Computed values

We ran PET-OMat-S (machine-learned potential) on Heusler MnCo2Sb (No. 225) and found that its lowest optical phonon at the zone centre (negative if imaginary) is 189.4 cm⁻¹.

We ran PBEsol on Ga3As2Sb (No. 156) (remark: doubtful: two programs disagree under PBEsol) and found that its volume is 24.7 Å³/atom.

We ran r2SCAN on NiSnSb (F-43m) and found that its formation energy is -0.05 eV/atom.

When SnGe3Si6 (No. 160) is calculated with r²SCAN+SOC, the volume is 22.2 Å³/atom.

We ran HSE06 on WMoPt2 (No. 123) (on the lattice of WMoRh2) and found that its density of states within about 0.2 eV of the Fermi level is 0.668 states/eV per atom and its mean Fermi velocity is 4.765 10⁵ m/s.

We ran PBEsol on MgLaAg2Zn2 (No. 164) (remark: without LO-TO splitting) and found that its highest zone-center phonon frequency is 211 cm-1.

We ran MACE-MPA-0 (machine-learned potential) on InGaSe3 (No. 9) and found that its bulk modulus is 25 GPa.

As measured, Ga0.8In0.2Sb (alloy, F-43m) has a thermal conductivity of 0.068 W/(cm K) (polycrystal, 300 K). We ran r2SCAN on InGa4Sb5 (I-4m2) and found that its lowest optical phonon at the zone centre (negative if imaginary) is 39.73 cm⁻¹, its mean lattice thermal conductivity at 300 K is 15.47 W/(m K), its lattice thermal conductivity across the c axis at 300 K is 17.83 W/(m K) and its mean lattice thermal conductivity at 300 K with a single isotope of each element is 15.69 W/(m K).

We ran MACE-MPA-0 (machine-learned potential) on CuGaO2 (Pna21) and found that its formation energy is -1.32 eV/atom.

When Zn2Si2P3As (C2) is calculated with r²SCAN+D4, the calculated band gap is 1.49 eV.

When Ru2CuAl3 (Cmmm) (at 5 GPa) is calculated with r2SCAN, the density of states within about 0.2 eV of the Fermi level is 0.289 states/eV per atom.

When KPtO6I (P312) is calculated with r2SCAN, the formation energy is -0.81 eV/atom.

When TiPd7 (No. 225) (-1.5% biaxial strain in the (001) plane) is calculated with PET-OMat-S (machine-learned potential) (remark: without LO-TO splitting), the highest zone-center phonon frequency is 229 cm-1.

We ran r2SCAN on Mg3SSe2 (Immm) (-1% biaxial strain in the (001) plane) and found that its lowest optical phonon at the zone centre (negative if imaginary) is 112.5 cm⁻¹, its mean lattice thermal conductivity at 300 K is 6.910 W/(m K) and its mean lattice thermal conductivity at 300 K with a single isotope of each element is 7.073 W/(m K).

When Hf2SnSiO8 (Cmm2) is calculated with PBEsol, the hole mass (harmonic mean over directions) is 2.023 m_e, the shear modulus (Hill average) is 113.8 GPa, the Young's modulus (Hill average) is 292.3 GPa, the Poisson's ratio (Hill average) is 0.284 and the longitudinal speed of sound in a polycrystal is 6.939 km/s.

We ran HSE06 on Zn3CdSb8 (P1) and found that its formation energy is -0.10 eV/atom.